Computed values

DFT (PBEsol) predicts that HfTiRh2Si2 in Pmn21 has a polycrystalline P-wave velocity of 6.098 km s⁻¹, a speed of sound (shear waves, polycrystal) of 3.342 km s⁻¹ and a Debye temperature from elastic constants of 452.1 K.

DFT (PBEsol) gives Bi$_2$In$_2$Pd$_4$SbSn in Cm, #8 a polycrystalline P-wave velocity of 3.598 km s⁻¹, a speed of sound (shear waves, polycrystal) of 1.628 km s⁻¹ and a Debye temperature from elastic constants of 194.7 K.

DFT (r2SCAN) predicts that AgCl$_6$LiMnPb in R3, #146 has a polycrystalline P-wave velocity of 3.313 km s⁻¹, a speed of sound (shear waves, polycrystal) of 1.641 km s⁻¹ and a Debye temperature from elastic constants of 187.4 K.

DFT (LDA) gives half-Heusler GeNiTi in F$\bar{4}$3m, #216 a polycrystalline P-wave velocity of 6.542 km s⁻¹, a speed of sound (shear waves, polycrystal) of 3.675 km s⁻¹ and a Debye temperature from elastic constants of 502.1 K.